DFT results

We ran HSE06@PBE on HfO₄Zr (No. 7) (+0.8% (001) biaxial strain) and found that its calculated band gap is 5.84 eV.
We ran DFT (PBE) on BaPbSn2O6 (I-42m) (+1.5% biaxial strain in the (001) plane) and found that its volume is 14.6 Å³/atom.
We ran DFT (PBEsol) on O₃Y₂ (No. 60) (at the lattice parameters of In₂O₃) and found that its shear modulus (Hill average) is 63.28 GPa and its Young's modulus (Hill average) is 174.7 GPa. Experimentally, unstrained O3Y2 (bixbyite, Ia-3) has a Young's modulus of 175 GPa. Experimentally, unstrained O3Y2 (cubic, Ia-3) has a shear modulus of 66.3 GPa.
When Al₂AsP (No. 160) is calculated with SCAN, the calculated smallest direct gap is 2.588 eV.
When CdPbS₂ (No. 8) is calculated with SevenNet-0 (machine-learned potential) (remark: doubtful: it includes the strain energy of another functional's geometry), the formation energy is -0.41 eV/atom.
When Co₄La₃Si₄ (No. 71) is calculated with DFT (PBE), the net magnetic moment is 0.04 μB/atom.
When HfZr3N4 (R-3m) is calculated with DFT (PBEsol), the volume is 11.7 Å³/atom.
When Ag₃W₄ (No. 42) (-3% uniaxial deformation along [001]) is calculated with DFT (r2SCAN), the volume is 16.1 Å³/atom.